PBEsol on rescaled r2SCAN geometries gives AlPt (space group P2₁3) (remark: not checked against measurements) a bulk Sharvin conductance per unit area in the [010] direction at 300 K of 0.209 ×10¹⁵ S/m².
PBE0-D3(BJ)//ωB97X-D3(BJ) predicts that the gas-phase ion-pair formation e⁻ + Cu(PMe3) → Cu⁻ + PMe3⁺ + e⁻ (remark: not checked against measurements) has a thermodynamic threshold (T = 0 K) of 7.36 eV.
PBE0-D3(BJ) gives gaseous SnEt2 a total dipole moment of 0.56 D, an E_HOMO of -5.76 eV, a calculated E_LUMO − E_HOMO of 3.44 eV, a zero-point energy (ZPE) of 334.3 kJ/mol, a standard molar entropy S°_m(298 K) of 382 J/(mol K) and a harmonic wavenumber of the strongest infrared band of 3027 cm^-1.
r²SCAN predicts that BN (space group F4̄3m) (under (111)[112̄] shear, all other stress components relaxed) has a Cauchy shear stress at 1.4% shear strain of 4.97 GPa, a Cauchy shear stress at 3.5% shear strain of 12.1 GPa, a Cauchy shear stress at 7% shear strain of 23.1 GPa, a Cauchy shear stress at 10.5% shear strain of 32.9 GPa, a Cauchy shear stress at 14% shear strain of 41.4 GPa and a Cauchy shear stress at 17.5% shear strain of 48.8 GPa.
HSE06 gives near-interface oxygen vacancy in a-Al₂O₃/a-SiO₂ (distance to interface 1 = 5.2 Å, in a-Al₂O₃, Al coordination number 4) (remark: one site in one model; a nearby site is lower; a lower state of another sort isn't counted; includes a wider rearrangement of the stack; a lower structure may be missing; this method missed its lab check; includes rebonding) a ΔQ = (Σ mi ΔR_i²)^½ between charge states +2 and 0 of 22.7 amu^½ Å.
rev-vdW-DF2 predicts that the reaction MoHOCl3* → MoOCl3* + H* on Mo(110) (remark: this method missed its lab check; only an estimate, as no saddle converged) has an energy barrier for the surface reaction from the adsorbed initial state of 0.42 eV.
ωB97M-V//ωB97X-D3(BJ) predicts that gaseous IF4⁺ (cation of: iodine tetrafluoride) has a multiplicity of the most stable spin state of 1.
DD-RSH-CAM predicts that a Ti_La center in hexagonal La₂O₃ (space group P3̄m1) has a d_min(Ti–O), q = +1 of 1.80 Å, an off-center displacement of Ti (charge state +1) of 0.77 Å, a d_min(Ti–O), q = 0 of 1.89 Å, an off-center displacement of Ti (charge state 0) of 0.62 Å, a d_min(Ti–O), q = -2 of 1.94 Å and an off-center displacement of Ti (charge state -2) of 0.94 Å.
ωB97M-V/C-PCM//B3LYP-D4 predicts that the cleavage of the Ga–As bond by HBr in water for the Ga(OH)₂(H₂O)-AsH₂ cluster model of GaAs (explicit solvation by 3 extra waters, 1 molar etchant in preassociated form, bond from metal to entering group formed first) (remark: this method missed its lab check; the change with temperature is unreliable; the metal has fewer neighbors than in many solids, so may react far more easily than its film; the metal may hold too few waters; ωB97M-V's barriers on metals are below measured ones) has a log10 k (Eyring, per bond, k in s⁻¹, 80 °C, 1 M preassociated etchant) of -0.7.
ωB97M-V//ωB97X-D3(BJ) gives the gas-phase dissociative electron attachment e⁻ + Ta(iPr)F4 → Ta(iPr)F3⁻ (rearranged) + F (remark: not checked against measurements) a thermodynamic threshold (T = 0 K) of 4.85 eV.
RPBE gives Si at the (10-13)[1-210] symmetric tilt grain boundary in hcp Ru (one solute atom per 0.67 nm²) (remark: only its sign in r2SCAN was checked against measurements) a solute-induced change in the work of separation per solute atom in the Rice-Wang model, lowest-energy site on either fracture surface (negative = embrittling) of -0.78 eV.
HSE06 predicts that Zr5Sb4 (space group P63/mcm) (r2SCAN structure) has a ⟨vF⟩ of 4.34 ×10⁵ m/s.
HSE06 on r2SCAN geometries gives a Zn atom (neighbours O at 1.88, 1.90 and 2.02 Å; H at 1.73 Å; nearest metal Zn at 2.71 Å; 1.73 Å from the defect) at interstitial H (charge 0; as H on metal; nearest metals Zn at 1.7 Å, Zn at 1.7 Å, Ga at 3.1 Å, Ga at 3.2 Å and Zn at 3.4 Å) in InGaZnO₄ in the amorphous state (remark: a learned potential made the glass; the structure isn't a minimum in HSE06; the isotropic part lacks core polarization; this form is never the stable one in HSE06) a ⁶⁷Zn Fermi contact coupling constant of -51.3 MHz, a ⁶⁷Zn hyperfine tensor eigenvalue closest to zero of -36.7 MHz, a ⁶⁷Zn hyperfine tensor eigenvalue of second-largest magnitude of -49.7 MHz and a ⁶⁷Zn hyperfine tensor eigenvalue of greatest magnitude of -67.4 MHz.
r2SCAN+rVV10 predicts that polar orthorhombic HfO₂ (space group Pca2_1) with 6.25% of the cations replaced by Gd and 6.25% by Ta (zero external stress, random alloy modelled by one Hf₂₈Gd₂Ta₂O₆₄ SQS) (remark: not checked against measurements) has a Hill bulk modulus, BH of 222 GPa and a shear modulus G (VRH) of 116 GPa.
HSE06 on r2SCAN geometries predicts that an O atom (bonded to 2 In, 1 Ga and 1 Zn; 3.40 Å from the defect) at interstitial H (charge +1; as a hydroxyl; nearest metals In at 2.6 Å, In at 2.7 Å, In at 2.7 Å, Zn at 2.8 Å and Ga at 3.2 Å) in a-InGaZnO (In:Ga:Zn = 2:1:1) (remark: such values missed their lab check; a learned potential made the glass) has a nuclear quadrupole coupling constant C_Q of ¹⁷O of 2.39 MHz.
B2GP-PLYP-D3(BJ)//ωB97X-D3(BJ) gives gas-phase negative ion formation via e⁻ + NClBr → NCl + Br⁻ (remark: not checked against measurements) a thermodynamic threshold (T = 0 K) of -1.87 eV.
TASK on r2SCAN+rVV10 geometries gives a wurtzite AlN(0001) capacitor with short-circuited Mo(110) electrodes (monodomain ferroelectric 8 cation layers thick, bcc Mo strained to be commensurate with it, sharp interfaces) (remark: the same calculation in r2SCAN+rVV10 missed its lab check; includes any change in the interface's bonding) a ΔφBn on switching P from pointing toward the electrode to pointing away from it of -0.67 eV.
transition-state theory on r2SCAN+rVV10 predicts that butylphosphonic acid adsorbed on amorphous SiO₂ with 4.1 OH/nm² (cell footprint 1.45 nm², gas pressure set to 10 Pa) (remark: not checked against measurements; one patch of a glass that a learned potential made; the slab has a lower form) has a log10 of the equilibrium fractional coverage by the intact molecule at 250 °C, ignoring reactions of -1.5.
PBEsol predicts that Hf₀.₅Zr₀.₅O₂ (polar orthorhombic Pca2₁) doped with La on 6.25% of the cation sublattice and charge-balanced by vacancies on 1.56% of O sites (zero external stress, random alloy modelled by one Hf₁₅Zr₁₅La₂O₆₃ SQS) (remark: not checked against measurements) has a mean optical dielectric constant of 5.29.
r2SCAN+rVV10//rev-vdW-DF2 gives NH3 adsorbed on Rh(111) precovered with 1.9 (Cp) per nm² (1.57 nm² cell) (remark: the same calculation in rev-vdW-DF2 missed its lab check on clean surfaces; the slab's lower magnetic state isn't used; the clean surface's cell may differ in width) a change in E_ads with respect to the pristine surface (positive = less strongly bound) of 0.26 eV.
PBE0-D3(BJ)//ωB97X-D3(BJ) gives the gas-phase dissociative electron attachment e⁻ + Rh(NMe2) → Rh⁻ + NMe2 (remark: not checked against measurements; an atom's spin-orbit lowering may be too small) a thermodynamic threshold (T = 0 K) of 1.21 eV.
r²SCAN predicts that an isolated 0.43 nm thick (0001) slab of Os (space group P6₃/mmc) (thickness of 2 atomic planes) has a g(EF), electronic density of states per atom at the Fermi level of 1.04 states/(eV atom).
r2SCAN+rVV10 predicts that an MFM capacitor at 0 V (ferroelectric: tetragonal P4mm PbTiO₃ (001), both electrodes: Pt (001)) (13 cation planes thick, ending in PbO, fcc Pt strained to fit the film, abrupt single-domain model) (remark: not checked against measurements) has a through-thickness electric field in the film (positive along P, negative against it) of -1.4 MV/cm.
HSE06 ΔSCF on r2SCAN geometries predicts that the (V_N + Mg_Al) complex in wurtzite AlN (space group P6₃mc) (charge +2, atom: Mg with 3 N at 1.95 to 1.98 Å, part of the defect) (remark: such values missed their lab check, which had only other elements; the frozen core may make Mg's shifts 10 to 20% too large) has a Mg 2p binding energy minus that of magnesium substituting for aluminum in charge state -1 of 2.34 eV.